rhombohedral aluminum carbide; r2SCAN meta-GGA; Al–C nearest-neighbor distance: 1.91 angstrom